initially bare Co(0001), after adsorbing 4.8 H per nm², 0.63 nm² cell by r2SCAN+rVV10 (remark: from a provisional projection) -> mean H-Co ICOHP (added H bonded to 3 Co, in an hcp hollow) -1.42 eV, mean H-Co bond order ICOBI (added H bonded to 3 Co, in an hcp hollow) 0.20